Simulation summary

Within G₀W₀@r2SCAN (with r2SCAN's spin-orbit coupling added), LiGeBO4 [I-4] is found to have a theoretical energy of the minimum direct gap above Eg in G₀W₀ with SO coupling of 0.30 eV.

Within G₀W₀@r2SCAN (with r2SCAN's spin-orbit coupling added), MgPb2TeO6 [R-3] is found to have a theoretical energy of the minimum direct gap above Eg in G₀W₀ with SO coupling of 0.02 eV.

Within G₀W₀@r2SCAN (with r2SCAN's spin-orbit coupling added), PbLiF3 [R3c] is found to have a theoretical energy of the minimum direct gap above Eg in G₀W₀ with SO coupling of 0.00 eV.